First-principles data

H/Ge(100)-(2×1) with H-Ge-Ge-H dimers, etch step (*Ge)2(*GeH)Ge(CH3) + HCl(g) → (*Ge)2GeCl(CH3) + *GeH2 (HCl breaking the Ge-Ge dimer bond), A_cell = 1.28 nm² | r2SCAN+rVV10 (remark: not checked against measurements) | adsorption energy of the pre-reaction complex (negative if exothermic): -0.16 eV | energy of the product state with respect to the non-interacting reactants: -0.43 eV
α-cristobalite SiO2 cut along the (101) plane and hydroxylated to 4.9 Q³ Si–OH groups per nm², etch step (*CH2)SiF(CH3)2 + HF(g) → *CH3 + SiF2(CH3)2(g) (HF breaking the last Si-C back bond), A_cell = 1.63 nm² | HSE06-D3(BJ)//r2SCAN+rVV10 with a ωB97M-V cluster correction (remark: not checked against measurements) | adsorption energy of the pre-reaction complex (negative if exothermic): -0.33 eV | relative energy of the separated products (separated reactants = 0): -1.08 eV | final-state energy relative to the separated reactants (products still adsorbed): -1.50 eV | energy required to desorb the volatile reaction product: 0.43 eV
bare InAs(110), reaction Zn(CH3)2(g) → ZnCH3* + CH3* (dissociative adsorption; ZnCH3 goes to the As atom and CH3 to the In atom) at two bonded surface atoms (bare In and bare As), in-plane supercell area 1.57 nm² | RPBE//r2SCAN+rVV10 (remark: not checked against measurements) | precursor-state adsorption energy before reaction (negative = bound): 0.35 eV | overall reaction energy, from the separated reactants to the product: -0.14 eV
hydroxylated monoclinic HfO2(-111), with 2.3 terminal OH and 2.3 bridging OH per nm², reaction O-SiH3* + H2O → O-SiH2(OH)* + H2 (co-reactant's ligand exchange; following O-H* + SiH3(NiPr2) → O-SiH3* + HNiPr2; the grafted Si is bonded to two O of the surface), 1.31 nm² cell | rev-vdW-DF2//r2SCAN+rVV10 (remark: not checked against measurements) | energy of adsorption of the unreacted species (exothermic taken as negative): -1.26 eV | ΔE from infinitely separated reactants to infinitely separated products: -1.65 eV
β-Si3N4(0001) surface with 6.0 NH2/nm² and 6.0 NH/nm², reaction Si-N-H* + WF6 → Si-N-WF5* + HF (next cycle's ligand exchange; following N-H* + SiCl4 → N-SiCl3* + HCl and then N-SiCl3* + NH3 → N-SiCl2(NH2)* + HCl and then N-SiCl2(NH2)* + NH3 → N-SiCl(NH2)2* + HCl and then N-SiCl(NH2)2* + NH3 → N-Si(NH2)3* + HCl; the grafted Si is bonded to one NH of the surface), A_cell = 1.50 nm² | HSE06-D3(BJ)//r2SCAN+rVV10 with a ωB97M-V cluster correction (remark: not checked against measurements) | energy of adsorption of the unreacted species (exothermic taken as negative): -1.13 eV | ΔE from infinitely separated reactants to infinitely separated products: -0.05 eV | energy change on going from infinitely separated reactants to surface-bound products, before any desorb: -0.45 eV | ΔE for desorption of the volatile product: 0.40 eV
F-terminated α-Al2O3(0001) (15.3 F/nm²), ligand transfer F* + In(CH3)3 → CH3* + InF(CH3)2, which hands CH3 to a top Al atom (originally bonded to 3 O and 3 F), 1.37 nm² slab cell | rev-vdW-DF2//r2SCAN+rVV10 (remark: not checked against measurements) | adsorption energy of the unreacted molecule (negative = exothermic): -0.36 eV | ΔE_r from isolated reactants to desorbed products: 1.53 eV | E(adsorbed products) − E(separated reactants): 0.25 eV | desorption energy of the gaseous reaction product: 1.28 eV
hydrogen-terminated (100) surface of Si0.5Ge0.5 (2×1 reconstruction, one H per dimer atom), reaction Si-H* + AlCl3 → Si-AlCl2* + HCl (ligand exchange on a hydrogen-ended surface), in-plane supercell area 1.22 nm² | HSE06-D3(BJ)//r2SCAN+rVV10 (remark: not checked against measurements; one random arrangement of the alloy) | precursor-state adsorption energy before reaction (negative = bound): -0.96 eV | reaction energy after desorption of the gaseous product, relative to the separated reactants: 0.69 eV | reaction energy excluding product desorption (separated reactants to adsorbed products): 0.16 eV | energy cost of desorbing the gaseous product from the surface: 0.54 eV
H-terminated Si(110) (one H per surface Si atom), etch step H2O2(g) → H2O (near the surface, with no covalent bond to it) + O (on the site's own Si and its neighbour Si), with the surface's Si-Si (the named bond) parted (the first reaction of H2O2 near the Si-Si chain bond of (*Si)(*SiH)Si(OH)2; once the site has reacted with 1 H2O), A_cell = 1.25 nm² | HSE06-D3(BJ)//r2SCAN+rVV10 with a CCSD(T) cluster correction (remark: not checked against measurements) | adsorption energy of the pre-reaction complex (negative if exothermic): -0.52 eV | energy of the product state with respect to the non-interacting reactants: -5.75 eV
pristine rutile GeO2(110), etch step ClF3(g) → ClF2 (on 1 O) + F (on 1 Ge) (ClF3 breaking its Cl-F bond), A_cell = 1.07 nm² | rev-vdW-DF2//r2SCAN+rVV10 (remark: not checked against measurements; sensitive to the slab's thickness) | adsorption energy of the pre-reaction complex (negative if exothermic): -0.72 eV | energy of the product state with respect to the non-interacting reactants: -1.79 eV
AlN(10-10), with one NH2 on each top Al and one H on each top N, reaction N-AlMe2* + NH2 → N-AlMe(CH2)* + NH3 (hydrogen abstraction by a radical; following N-H* + AlMe3 → N-AlMe2* + CH4; the grafted Al is bonded to one N and one NH2 of the surface), 0.93 nm² cell | HSE06-D3(BJ)//r2SCAN+rVV10 (remark: not checked against measurements) | energy of adsorption of the unreacted species (exothermic taken as negative): -0.36 eV
bare InN(10-10), reaction Ga(CH3)3(g) → Ga(CH3)2* + CH3* (dissociative adsorption; Ga(CH3)2 goes to the N atom and CH3 to the In atom) at two top atoms that face each other across a trough (bare In and bare N), in-plane supercell area 1.61 nm² | r2SCAN+rVV10 (remark: not checked against measurements) | precursor-state adsorption energy before reaction (negative = bound): -1.94 eV | overall reaction energy, from the separated reactants to the product: -2.13 eV
fluorinated monoclinic ZrO2(-111), with 18.0 F per nm², ligand transfer F* + SiHCl(CH3)2 → H* + SiFCl(CH3)2, which hands H to a top Zr atom (originally bonded to 5 F and 3 O), 1.33 nm² cell | rev-vdW-DF2//r2SCAN+rVV10 (remark: not checked against measurements; the starting site has a lower form; the surface is metastable, as it has a lower form) | adsorption energy of the unreacted molecule (negative = exothermic): -0.50 eV | E(adsorbed products) − E(separated reactants): 0.27 eV | reaction energy from the separated reactants to the separated products, in the surface's lowest form found: 0.32 eV
bare InP(110), reaction GaCl3(g) → GaCl2* + Cl* (dissociative adsorption; GaCl2 goes to the P atom and Cl to the In atom) at two top atoms that face each other across a trough (bare In and bare P), in-plane supercell area 1.47 nm² | r2SCAN+rVV10 (remark: not checked against measurements) | precursor-state adsorption energy before reaction (negative = bound): -2.54 eV | energy of reaction from isolated reactants to product, at the best site identified: -0.82 eV
bare GaP (110) surface, reaction Ga(C2H5)3(g) → Ga(C2H5)2* + C2H5* (dissociative adsorption; Ga(C2H5)2 goes to the P atom and C2H5 to the Ga atom) at two bonded surface atoms (bare Ga and bare P), A_cell = 1.25 nm² | RPBE//r2SCAN+rVV10 (remark: not checked against measurements) | energy of adsorption of the unreacted species (exothermic taken as negative): 0.15 eV | ΔE from reactants at infinite separation to product: -0.29 eV